Computed values

α-cristobalite SiO₂(101) at a single-silanol coverage of 4.9 groups/nm², etch step (*O)SiF3 + HF(g) + H2O(g) → *OH + H2O(g) + SiF4(g) (HF breaking the last Si-O back bond, with H2O as the proton's relay), simulation box with 1.63 nm² in-plane area by r2SCAN+rVV10 (remark: the saddle covers only a later part of the step; the saddle covers only part of the step; so low a frequency is only rough) -> lower bound on the imaginary frequency of the transition state 57 cm-1